Simulation summary

crystal, space group, case, method, remark, result
tetragonal BiGd2O2, I4/mmm, biaxially strained by -1% in the (001) plane, r2SCAN, -, lowest Γ-point phonon frequency excluding acoustic modes (imaginary reported as negative) 57.41 cm⁻¹
rhombohedral PbSrNa2Cl6, R3, with the lattice vectors of Na2SrPbBr6, PBEsol, -, lowest Γ-point phonon frequency excluding acoustic modes (imaginary reported as negative) 53.24 cm⁻¹; mean electronic dielectric constant ε∞ 2.825; directionally averaged long-wavelength refractive index 1.681; birefringence Δn (ne − no) 0.003
antiperovskite Mn4N, Pm-3m, -, HSE03, -, lowest Γ-point phonon frequency excluding acoustic modes (imaginary reported as negative) 197.9 cm⁻¹
trigonal TiGe2O6, P-31m, -, SevenNet-0 (machine-learned potential), -, lowest Γ-point phonon frequency excluding acoustic modes (imaginary reported as negative) 148.0 cm⁻¹
tetragonal Ga4InCuY, P4/mmm, -, PBEsol, -, lowest Γ-point phonon frequency excluding acoustic modes (imaginary reported as negative) 75.84 cm⁻¹
trigonal ordered Cd0.375Hg0.25Zn0.375S, P3m1, biaxially strained by -2% in the (0001) plane, PET-MAD-S 1.6+D3(BJ) (machine-learned potential), -, lowest Γ-point phonon frequency excluding acoustic modes (imaginary reported as negative) 12.79 cm⁻¹
tetragonal PtS, P4_2/m, biaxially strained by -1.5% in the (001) plane, PBEsol, -, lowest Γ-point phonon frequency excluding acoustic modes (imaginary reported as negative) 71.18 cm⁻¹
Ti4PAsBiSb, P2/m, +3% biaxial strain in the (001) plane, PBEsol, -, lowest Γ-point phonon frequency excluding acoustic modes (imaginary reported as negative) 54.97 cm⁻¹
monoclinic ordered GeS0.5Te1.5, Cm, biaxially strained by +0.8% in the (001) plane, rVV10, doubtful: a label or description may not fit the structure that was computed, lowest Γ-point phonon frequency excluding acoustic modes (imaginary reported as negative) 45.09 cm⁻¹
tetragonal Al2PdHf, P4/mmm, -, HISS, -, lowest Γ-point phonon frequency excluding acoustic modes (imaginary reported as negative) 114.5 cm⁻¹
rhombohedral AlMnO3, R-3, -, PBEsol, not the ground state, lowest Γ-point phonon frequency excluding acoustic modes (imaginary reported as negative) -98.67 cm⁻¹
rhombohedral PbSiC3, R-3m, -, rVV10, -, lowest Γ-point phonon frequency excluding acoustic modes (imaginary reported as negative) -519.3 cm⁻¹
monoclinic ordered NbAs0.25P0.75, C2, biaxially strained by -0.75% in the (001) plane, r2SCAN, -, lowest Γ-point phonon frequency excluding acoustic modes (imaginary reported as negative) 150.3 cm⁻¹
orthorhombic CuRuZr4, Cmmm, biaxially strained by -1% in the (100) plane, HSE06, -, lowest Γ-point phonon frequency excluding acoustic modes (imaginary reported as negative) 104.2 cm⁻¹
triclinic Al2AgCuS2Se2, P1, -, MACE-MPA-0 (machine-learned potential), -, lowest Γ-point phonon frequency excluding acoustic modes (imaginary reported as negative) 43.58 cm⁻¹
tetragonal ZrNb2Mg2, I4/mmm, -, PBEsol, -, lowest Γ-point phonon frequency excluding acoustic modes (imaginary reported as negative) 67.85 cm⁻¹